DFT results

Calculations on SrCu2GeSe4 (Ama2) with DFT (r2SCAN) (remark: signs depend on the cell's orientation) yield a r33^ion of 0.14 pm/V, a r51^ion of 0.40 pm/V, a r13^ion of -0.25 pm/V, a r42^ion of 0.63 pm/V and a r23^ion of 0.95 pm/V.
Calculations on wurtzite-stannite Ag2ZnSiS4 with DFT (r2SCAN) (remark: signs depend on the cell's orientation) yield a r33^ion of -1.14 pm/V, a r23^ion of 0.90 pm/V, a r42^ion of 0.56 pm/V, a r51^ion of 1.02 pm/V and a r13^ion of 0.47 pm/V.
With DFT (r2SCAN), we obtain for ZnInGaO4 (R3m) (remark: signs depend on the cell's orientation) a r33^ion of -0.49 pm/V, a r51^ion of -0.08 pm/V, a r13^ion of -0.57 pm/V and a r22^ion of -0.07 pm/V.
Calculations on TiRhAs (F-43m) with DFT (r2SCAN) (remark: signs depend on the cell's orientation) yield a r41^ion of -1.10 pm/V.
Calculations on RbPbIO6 (P6322) with DFT (r2SCAN) (remark: signs depend on the cell's orientation) yield a r41^ion of 0.74 pm/V.
Calculations on Bi3InS6 (R3m) with r2SCAN and r2SCAN+rVV10 (remark: signs depend on the cell's orientation) yield a r33^ion of -1.25 pm/V, a r51^ion of 1.20 pm/V, a r22^ion of -1.04 pm/V and a r13^ion of 0.20 pm/V.
Calculations on CaInGaF6 (P312) with DFT (r2SCAN) (remark: signs depend on the cell's orientation) yield a r41^ion of 1.51 pm/V and a r22^ion of -1.22 pm/V.
With DFT (r2SCAN), we obtain for AgCuIn2Sn2S8 (Imm2) (remark: signs depend on the cell's orientation) a r33^ion of 0.12 pm/V, a r23^ion of -0.74 pm/V, a r13^ion of 0.15 pm/V, a r51^ion of 0.17 pm/V and a r42^ion of -1.38 pm/V.
Calculations on Pr3Si6N11 (P4bm) with DFT (r2SCAN) (remark: signs depend on the cell's orientation) yield a r13^ion of -1.38 pm/V, a r33^ion of -1.62 pm/V and a r51^ion of -0.06 pm/V.
With DFT (r2SCAN), we obtain for ZnTa2O6 (P321) (remark: signs depend on the cell's orientation) a r41^ion of 0.96 pm/V and a r11^ion of 0.84 pm/V.
Calculations on Ag2HgSiS4 (Pmn21) with DFT (r2SCAN) (remark: signs depend on the cell's orientation) yield a r33^ion of -4.17 pm/V, a r13^ion of 3.66 pm/V, a r51^ion of 2.39 pm/V, a r23^ion of 1.95 pm/V and a r42^ion of 1.54 pm/V.
With r2SCAN and r2SCAN+rVV10, we obtain for Zn3In2Se6 (R3) (remark: signs depend on the cell's orientation) a r33^ion of -0.95 pm/V, a r13^ion of 0.92 pm/V, a r51^ion of 0.29 pm/V, a r11^ion of 0.30 pm/V, a r41^ion of 0.12 pm/V and a r22^ion of -0.10 pm/V.
Calculations on ordered W0.75Mo0.25Se0.5S1.5 (P3m1) with r2SCAN and r2SCAN+rVV10 (remark: signs depend on the cell's orientation) yield a r33^ion of 0.01 pm/V, a r51^ion of 0.00 pm/V, a r13^ion of 0.00 pm/V and a r22^ion of -0.01 pm/V.
Calculations on C5H11KO8S (P21) with r2SCAN and r2SCAN+rVV10 (remark: signs depend on the cell's orientation) yield a r32^ion of -0.33 pm/V, a r12^ion of 0.05 pm/V, a r63^ion of 0.25 pm/V, a r41^ion of -0.05 pm/V, a r22^ion of 0.00 pm/V and a r61^ion of -0.15 pm/V.
With r2SCAN and r2SCAN+rVV10, we obtain for defect chalcopyrite HgGa2Te4 (I-4) (remark: signs depend on the cell's orientation) a r41^ion of -1.54 pm/V, a r63^ion of -0.46 pm/V, a r51^ion of 0.15 pm/V and a r13^ion of -0.04 pm/V.
Calculations on Rb2LiAsO4 (Cmc21) with DFT (r2SCAN) (remark: signs depend on the cell's orientation) yield a r51^ion of -1.12 pm/V, a r13^ion of -1.06 pm/V, a r33^ion of 1.05 pm/V, a r42^ion of 0.35 pm/V and a r23^ion of 0.14 pm/V.
Calculations on BaAl2SiS6 (P1) with DFT (r2SCAN) (remark: signs depend on the cell's orientation) yield a r33^ion of -1.70 pm/V, a r21^ion of 0.90 pm/V, a r43^ion of 0.57 pm/V, a r22^ion of -0.73 pm/V, a r11^ion of -0.27 pm/V and a r62^ion of 0.72 pm/V.
Calculations on SrNiTeO6 (P312) with r2SCAN and r2SCAN+U (remark: signs depend on the cell's orientation) yield a r22^ion of 0.88 pm/V and a r41^ion of -0.28 pm/V.
With DFT (r2SCAN), we obtain for CaGa4O7 (Pmn21) (remark: signs depend on the cell's orientation) a r23^ion of -4.97 pm/V, a r13^ion of 2.05 pm/V, a r33^ion of -1.06 pm/V, a r51^ion of 0.61 pm/V and a r42^ion of -0.37 pm/V.
With DFT (r2SCAN), we obtain for Cd4Al6O12Te (I-43m) (remark: signs depend on the cell's orientation) a r41^ion of 1.51 pm/V.
Calculations on MgTiIrGa (F-43m) with DFT (r2SCAN) (remark: signs depend on the cell's orientation) yield a r41^ion of -0.48 pm/V.
Calculations on ekanite (Ca2ThSi8O20) with DFT (r2SCAN) (remark: signs depend on the cell's orientation) yield a r41^ion of 0.25 pm/V.
With DFT (r2SCAN), we obtain for CaGe4O9 (C2) (remark: signs depend on the cell's orientation) a r22^ion of -2.92 pm/V, a r61^ion of -1.80 pm/V, a r41^ion of 0.76 pm/V, a r32^ion of -0.99 pm/V, a r12^ion of -0.52 pm/V and a r63^ion of -0.47 pm/V.
Calculations on B4C (Cm) with DFT (r2SCAN) (remark: signs depend on the cell's orientation) yield a r11^ion of 0.07 pm/V, a r42^ion of 0.14 pm/V, a r23^ion of 0.10 pm/V, a r13^ion of -0.09 pm/V, a r33^ion of -0.15 pm/V and a r62^ion of -0.05 pm/V.
With DFT (r2SCAN), we obtain for LiPN2 (I-42d) (remark: signs depend on the cell's orientation) a r41^ion of -0.04 pm/V and a r63^ion of 0.63 pm/V.
Calculations on BaLaAlO4 (P212121) with DFT (r2SCAN) (remark: signs depend on the cell's orientation) yield a r63^ion of 0.76 pm/V, a r52^ion of 0.69 pm/V and a r41^ion of 0.52 pm/V.
Calculations on Na10Be4Si4O17 (P-43m) with DFT (r2SCAN) (remark: signs depend on the cell's orientation) yield a r41^ion of 0.21 pm/V.
Calculations on Cu4HfSe4 (I-42m) with DFT (r2SCAN) (remark: signs depend on the cell's orientation) yield a r63^ion of -0.87 pm/V and a r41^ion of -1.14 pm/V.
With DFT (r2SCAN), we obtain for La3GaO6 (Cmc21) (remark: signs depend on the cell's orientation) a r51^ion of -1.37 pm/V, a r13^ion of -1.24 pm/V, a r23^ion of -1.34 pm/V, a r33^ion of 1.02 pm/V and a r42^ion of -0.59 pm/V.
Calculations on WMo3S8 (P-6m2) with r2SCAN and r2SCAN+rVV10 (remark: signs depend on the cell's orientation) yield a r22^ion of -0.01 pm/V.
Calculations on MgCd2S3 (Imm2) with DFT (r2SCAN) (remark: signs depend on the cell's orientation) yield a r13^ion of 0.87 pm/V, a r51^ion of 0.85 pm/V, a r42^ion of -0.66 pm/V, a r23^ion of -0.55 pm/V and a r33^ion of 0.07 pm/V.
With DFT (r2SCAN), we obtain for CaTiSi2O7 (C2) (remark: signs depend on the cell's orientation) a r41^ion of 5.47 pm/V, a r43^ion of -3.07 pm/V, a r32^ion of -3.00 pm/V, a r52^ion of 1.07 pm/V, a r63^ion of 0.97 pm/V and a r12^ion of -1.55 pm/V.